Calculated properties

gas-phase dissociative ionization e⁻ + SiF2(OSiMe3) → SiF(OSiMe3) + F⁺ + 2 e⁻ by CCSD(T)//ωB97X-D3(BJ) (remark: not checked against measurements) -> 0 K thermochemical limit for the reaction 21.90 eV
hafnium oxide in Pca21, pair made of a substitutional silicon impurity at the hafnium site and a substitutional silicon impurity at the hafnium site, charge +1, spin 1/2, about C1 symmetry, nucleus: Si with 5 O at 1.69 to 1.81 Å, part of the defect, 1.81 Å from the atom with the most spin by DD-PBE0 on HSE06 geometries (remark: a lower, rearranged state exists; the electron may be partly the host's own; the isotropic part lacks core polarization) -> isotropic HFCC of ²⁹Si 31.3 MHz, ²⁹Si anisotropic hyperfine parameter b (with A∥ = a + 2b) -0.46 MHz
(10-10)-oriented LaCl3 surface, reaction La* + 3 Cl* + SMe2(g) → La vacancy + LaCl3(SMe2)(g) at a top La atom (originally bonded to 8 Cl), surface area of 1.96 nm² per cell by RPBE//r2SCAN+rVV10 (remark: not checked against measurements) -> ΔE_rxn per atom removed (overall reaction) 1.52 eV
CO2 adsorbed on monolayer WS2 (freestanding), adsorbed as the whole molecule, 0.72 per square nanometre by r2SCAN+rVV10 (remark: not checked against measurements) -> adsorption energy E_ads (negative = exothermic) -0.18 eV
added B atom in a-Ni50Zr50, inserted into the largest voids, then relaxed, average over sites by r2SCAN meta-GGA (remark: this method missed its lab check; a learned potential made the glass; single hops understate the barrier to diffusion) -> migration barrier of the lowest-energy single hop, relative to its starting site 0.88 eV
cassiterite (tin dioxide), substitutional zinc impurity at the tin site, charge +1, spin 3/2, about Cs symmetry, nucleus: O with 2 Sn at 2.18 to 2.19 Å and 1 Zn at 2.28 Å, 2.88 Å from the atom with the most spin by r2SCAN on HSE06 geometries (remark: a lower, rearranged state exists; in a test radical the isotropic part was over 25% off the all-electron value) -> isotropic part of the ¹⁷O hyperfine tensor -32.4 MHz, ¹⁷O anisotropic HFCC A_aniso (A∥ = A_iso + 2A_aniso) -38.3 MHz
TaSi2 in P6222, free-standing 1.61 nm thick (10-10) film, 23 atomic layers, both faces Si-terminated and cut 0.66 Å above the next Si layer by PBEsol on rescaled r2SCAN geometries (remark: this method missed its lab check on elements' work functions) -> WF 4.43 eV
amorphous In-Ga mixed oxide with a molar In-to-Ga ratio of 3:1, In atom (bonded to 6 O at 2.08 to 2.48 Å), undefected host, quenched structure no. 7 by r2SCAN with semicore states (remark: such values missed their lab check, which had only other elements; a learned potential made the glass) -> QCC C_Q for In-115 291 MHz